Calculated properties

monoclinic HfO2, complex formed by Y at the Hf position and Nb at the Hf position (Y_Hf–Nb_Hf), most stable configuration of each charge state; r2SCAN meta-GGA (remark: the supercell may bias an open shell's anisotropy; not checked against measurements); change in formation energy per unit tensile biaxial strain in the (001) plane for charge state -1 with the Fermi level at the valence band maximum: -130 meV/%; ∂E_form/∂ε for [100] uniaxial loading with free lateral relaxation, tensile strain positive, charge -1, Fermi energy at the VBM: -77 meV/%